DFT results

manganese atom replacing ruthenium at the Σ3 [1-10](112) symmetric tilt grain boundary in RuAl of CsCl type, X_Ru substitutional at the GB, distance to GB plane 1.3 Å, one X atom per 0.87 nm² / DFT (r2SCAN) (remark: not checked against measurements; the host has moments that may be an artifact) / segregation energy from a substitutional site in bulk RuAl (negative if bound) -0.29 eV